crystal	system	method	result
Ta(N(CH3)2)5·CH3OH reactant complex preceding gas-phase protolysis to Ta(N(CH3)2)4(CH3O) + HN(CH3)2	calculated as a singlet	ωB97X-D3(BJ)	r_Ta–N (bond cleaved in the reaction) 2.07 angstrom; MBO(Ta–N) for the bond broken during the reaction 0.99; r_H–O (bond cleaved in the reaction) 0.96 angstrom; MBO(H–O) for the bond broken during the reaction 0.92; Ta–O distance (bond formed in the reaction) 2.43 angstrom; Ta-O Mayer bond order (bond formed by the reaction) 0.30
gas-phase product complex Ta(N(CH3)2)4I·HN(CH3)2 from the protonolysis Ta(N(CH3)2)5 + HI	calculated as a singlet	ωB97X-D3(BJ)	r_Ta–N (bond cleaved in the reaction) 2.45 angstrom; MBO(Ta–N) for the bond broken during the reaction 0.31; r_H–I (bond cleaved in the reaction) 2.72 angstrom; MBO(H–I) for the bond broken during the reaction 0.03; Ta–I distance (bond formed in the reaction) 2.89 angstrom; Ta-I Mayer bond order (bond formed by the reaction) 0.92
intermediate of the gas-phase ligand exchange Ta((CH3)3CN)(N(CH3)2)3 + SiH2I2 → Ta((CH3)3CN)(N(CH3)2)2I + SiH2IN(CH3)2	singlet state, old and new bonds both present	ωB97X-D3(BJ)	r_Ta–N (bond cleaved in the reaction) 2.23 angstrom; MBO(Ta–N) for the bond broken during the reaction 0.49; r_Si–I (bond cleaved in the reaction) 2.52 angstrom; MBO(Si–I) for the bond broken during the reaction 0.87; Ta–I distance (bond formed in the reaction) 2.94 angstrom; Ta-I Mayer bond order (bond formed by the reaction) 0.49